Simulation summary

At the DFT-r2SCAN level, Pd6ScSb2 [No. 12] shows a mean atomic volume of 16.8 Å3/atom. At the r2SCAN+rVV10 level, SnCuKTe3 [No. 11] shows a NN Cu–Te separation of 2.56 Å, a NN Sn–Te separation of 2.90 Å and a NN K–Te separation of 3.53 Å. According to r2SCAN shifted to the HSE06 gap, CaBaGe [No. 62] has a real part of the refractive index for E ∥ a at 589 nm of 4.27, a nb(589 nm) of 3.51 and an index of refraction along c at a wavelength of 589 nm of 3.90. According to DFT-HSE06, HfZr2Se6 [P-3m1] has a calculated direct gap Eg^dir of 1.81 eV, a calculated energy gap including spin-orbit interaction of 0.83 eV and a calculated Eg^dir (with SOC) of 1.63 eV. According to DFT-r2SCAN, Ag4Mg3Ca [No. 123] has an average interband dielectric loss factor ε″ over the 800–2500 nm band of 34. According to r2SCAN+U, SnMnO4 [No. 65] has a mean atomic volume of 10.7 Å3/atom. According to r2SCAN+U, Sn2PuTlBr8 [No. 2] has a mean atomic volume of 37.6 Å3/atom. At the DFT-r2SCAN level, La2CaS2F4 [No. 139] shows a Vzz at the F nucleus of -0.93 ×10²¹ V/m² and an electric field gradient asymmetry η at the fluorine nucleus of 0.77. At the r2SCAN+rVV10 level, La6SiSb2Te3 [No. 12] shows a Bader partial charge averaged over La sites of 1.56 e, a Bader partial charge averaged over Si sites of -1.96 e, a Bader partial charge averaged over Sb sites of -1.67 e and a Bader partial charge averaged over Te sites of -1.36 e. According to DFT-HSE06, Ac2PrCs3Se6 [No. 12] (remark: 4f levels left out) has a calculated direct gap Eg^dir of 3.17 eV, a calculated energy gap including spin-orbit interaction of 2.83 eV and a calculated Eg^dir (with SOC) of 3.03 eV. According to DFT-r2SCAN, NiEr3Si3 [No. 12] has a volume-normalized absorption cross section of a small nanosphere in water (400–700 nm) of 14 μm²/μm³ and a volume-normalized absorption cross section of a small nanosphere in water (700–1350 nm) of 7.1 μm²/μm³. At the DFT-r2SCAN level, FrO8 [No. 71] shows a μ0M of 0.077 T. At the DFT-r2SCAN level, PdSnSb [F-43m] shows a NN Pd–Sb separation of 2.84 Å and a NN Pd–Sn separation of 2.84 Å. According to DFT-r2SCAN, barium bismuth niobate [No. 139] has a splitting of the top two valence bands of 0.00 eV. At the DFT-r2SCAN level, Au3ZnAl [Cmcm] shows a formation energy from the elements of -0.25 eV per atom. At the r2SCAN+rVV10 level, AuIrBa2N [No. 123] shows a g(EF) of 0.37 per eV per atom.